Formula; Symmetry; Case; experiment; Theory; Remark; Result
CsNa2TaS4; I-42m; (100) surface, 3.6 Å film; -; HSE; -; computed direct gap E_g,dir 3.232 eV
Ca2Pd3Zn; R-3m; Sr incorporated on the Ca sublattice (Sr_Ca), 1 of 8 replaced; -; HSE; -; density of states within about 0.4 eV of the Fermi energy 0.272 states/eV per atom
LaYSc2O6; Pmn21; -; -; HISS+SOC; -; computed direct gap E_g,dir 7.044 eV
Ba2ZnSi3; Fmmm; -; -; r2SCAN+SOC; -; density of states within about 0.4 eV of the Fermi energy 0.391 states/eV per atom
RuRh3Al4; Pmmm; neutral vacant Rh site (Va_Rh) (site 2 of 2), pure-element reservoirs, 32-atom supercell; -; MACE-MPA-0 (machine-learned potential); -; formation energy 2.35 eV
Mg3ZnO4; C2/c; Cu incorporated on the Zn sublattice (Cu_Zn), 1 of 4 replaced; -; DD-PBE0; -; "computed energy separation between the highest filled and lowest empty states 4.654 eV; total magnetic moment per cell 1 μB; largest on-site spin moment 0.799 μB"
Ta2Co3Cu3; Cm; -; -; PET-OMat-S (machine-learned potential); -; minimum optical phonon frequency ω_min at the Γ point (imaginary modes negative) 94.74 1/cm
ScIn2Ga3N6; P3m1; C substituting for N (next to 3 Ga and 1 Sc), 1 in 24; -; GGA-PBEsol; -; computed energy separation between the highest filled and lowest empty states 0.000 eV
Ga8PAs4Sb3; R3m; neutral As self-interstitial (As_i), pure-element reservoirs, 48-atom supercell; -; PET-OMat-S+D3(BJ) (machine-learned potential); -; formation energy 2.48 eV
Hf2Cu2Ga; P4/mbm; Li incorporated on the Ga sublattice (Li_Ga), 1 of 6 replaced; -; HSE; -; density of states within about 0.4 eV of the Fermi energy 0.481 states/eV per atom
Sr2Ni4Mg3Zn3; Cmmm; -; -; GGA-PBEsol; -; formation energy from the elements -0.11 eV/atom
BaNb7O9; P4/mmm; Bi incorporated on the Nb sublattice (Bi_Nb) (site 3 of 3), 1 of 14 replaced; -; r2SCAN-L; doubtful: it includes the strain energy of another functional's geometry; substitution energy E_sub 4.82 eV
Cd4HgS2Te2Se; Cm; -; -; GGA-PBEsol; doubtful: the gap is so narrow that the bands may be inverted; electron effective mass 0.04 mₑ
MnAu2Al; P4/mmm; -; -; GGA-PBEsol; "not the ground state; doubtful: it relaxed to a cell whose proportions differ from the given one's by over 8%"; "density of states within about 0.4 eV of the Fermi energy 0.570 states/eV per atom; degree of spin polarisation around E_F -38.27 %; largest on-site spin moment 3.729 μB"
LaGa2Al2; I4/mmm; Ge incorporated on the Al sublattice (Ge_Al), doped with 10% germanium; -; HSE; -; density of states within about 0.4 eV of the Fermi energy 0.370 states/eV per atom
Ti3Nb2C2N3; I4/mmm; B incorporated on the N sublattice (B_N) (next to 2 Nb and 4 Ti), 1 of 15 replaced; -; r2SCAN+D3(BJ)-ATM; -; density of states within about 0.4 eV of the Fermi energy 0.366 states/eV per atom
Ti2SiGe; Pmmm; neutral Ge-on-Si antisite (Ge_Si), 32-atom supercell; -; GGA-PBEsol; -; density of states within about 0.4 eV of the Fermi energy 0.629 states/eV per atom
Nb5Ru3; P4/mmm; (110) surface, 11.2 Å film; -; HSE; -; density of states within about 0.2 eV of the Fermi energy 0.639 states/eV per atom
BaCaCuAl; R3m; neutral Ca-on-Ba antisite (Ca_Ba), 28-atom supercell; -; r²SCAN; -; "average outward relaxation of the first-neighbor shell around the defect 0.000 Å; maximum atomic displacement in the host lattice 0.108 Å"
Nb2Ru; -; (001) film, about 10 Å thick, with Ta for the outermost Nb; -; GGA-PBEsol; -; work function 4.25 eV
Co3Si; I4/mcm; (101) slab, 4.0-Å-thick slab; -; PBEsol+SOC; -; surface energy σ 2.18 J/m^2
V2O3; C2/m; -; V2O3 (R-3c): density = 4.87 g/cm³ (293 K); r²SCAN; -; "length of lattice vector a 10.87 Å; lattice constant b 2.740 Å; c 6.810 Å; ρ 5.236 g/cm³; mean NN distance 1.893 Å; interaxial angle β in the conventional cell 110.4 degrees"
BaLaAuTe3; Cmcm; neutral La-on-Au antisite, 36-atom cell; -; r²SCAN; doubtful: the moment doesn't fit the electron count, so bands are partly filled on this k-mesh; "computed largest E_g near the Fermi energy 1.045 eV; computed energy separation between the highest filled and lowest empty states 0.000 eV"
Ag4CuIn3; P3m1; -; -; r²SCAN; -; formation energy from the elements 0.07 eV/atom